Calculations on Pr$_2$Ti$_3$O$_9$ (P$\bar{3}$c1) with HSE06 (remark: 4f levels left out) yield a calculated electronic band gap of 3.73 eV.